First-principles data

As as a dilute alloying solute in rhombohedral Al2 C3 Ti5 (space group R-3m) was studied in DFT-r2SCAN, where its C-site substitutional solution enthalpy of As equals 0.67 eV, its ΔH<sub>sol</sub>(As on C site) at saturation equals 2.78 eV and its ΔV per As-for-C substitution equals 13.3 Å^3.
Within DFT (LDA), a dilute As solute in Ta2V3C4 (space group C2/m) is found to have a C-site substitutional solution enthalpy of As of 1.94 eV, a ΔH<sub>sol</sub>(As on C site) at saturation of 3.06 eV and a ΔV per As-for-C substitution of 11.4 Å^3.
Within DFT-r2SCAN, As as a dilute alloying solute in orthorhombic C4 Nb3 Ti1 (space group Cmmm) is found to have a C-site substitutional solution enthalpy of As of 2.58 eV, a ΔH<sub>sol</sub>(As on C site) at saturation of 3.02 eV and a ΔV per As-for-C substitution of 12.9 Å^3.
Within DFT-r2SCAN, As as a dilute alloying solute in orthorhombic C3 Mo1 Ti3 (space group Cmcm) is found to have a C-site substitutional solution enthalpy of As of 1.72 eV, a ΔH<sub>sol</sub>(As on C site) at saturation of 2.85 eV and a ΔV per As-for-C substitution of 12.0 Å^3.
As as a dilute alloying solute in monoclinic C2 Nb2 Ti1 (space group C2/c) was studied in DFT-r2SCAN, where its C-site substitutional solution enthalpy of As equals 1.64 eV, its ΔH<sub>sol</sub>(As on C site) at saturation equals 3.29 eV and its ΔV per As-for-C substitution equals 12.7 Å^3.
Within DFT-r2SCAN, a dilute As solute in HfAl4C4 (space group P-3m1) is found to have a C-site substitutional solution enthalpy of As of 0.20 eV, a ΔH<sub>sol</sub>(As on C site) at saturation of 1.06 eV and a ΔV per As-for-C substitution of 14.7 Å^3.
As as a dilute alloying solute in cubic C4 Hf1 Nb3 (space group Pm-3m) was studied in DFT-r2SCAN, where its C-site substitutional solution enthalpy of As equals 2.22 eV, its ΔH<sub>sol</sub>(As on C site) at saturation equals 2.66 eV and its ΔV per As-for-C substitution equals 14.3 Å^3.